Q: What does MACE-MPA-0 (machine-learned potential) give for BaHfAl4 (F-43m)?
A: The enthalpy of formation is -0.06 eV per atom.

Q: What does PET-OMAD-S (machine-learned potential) give for Bi5SbAs6 (Cm, No. 8)?
A: The enthalpy of formation is 0.02 eV per atom.